Computed values

hydroxylated wurtzite ZnO(10$\bar{1}$0) with 3.0 terminal OH, 3.0 bridging OH and 3.0 H$_{2}$O per nm², Si atom (in Cl5Si2; bonded to 2 Cl and Si, and to O of the surface) of the adsorbed product of the step O-H* + Si2Cl6 → O-Si(SiCl3)Cl2* + HCl (SiCl3 = trichlorosilyl), coverage 0.75 × 10¹⁴ cm⁻²
functional: HSE06 ΔSCF on r²SCAN+rVV10 geometries
remark: not checked against measurements; the product may have lower forms
Si 2p3/2 binding energy shift relative to Si bonded to 3 Cl and Si in gas-phase Si$_{2}$Cl$_{6}$: -2.09 eV

hydroxylated (001) surface of monoclinic ZrO$_{2}$ with 7.5 bridging OH groups per nm², Si atom (in C3H9Si; bonded to 3 C, and to O of the surface) of reacted SiMe3Cl (split into C3H9Si (on O) and Cl (on Zr)), coverage 0.93 × 10¹⁴ cm⁻²
functional: PBEsol ΔSCF on r²SCAN+rVV10 geometries
remark: not checked against measurements; other products may be lower
shift of the silicon 2p3/2 binding energy from that of silicon bonded to 3 C and one Cl in trimethylsilyl chloride vapour: -1.21 eV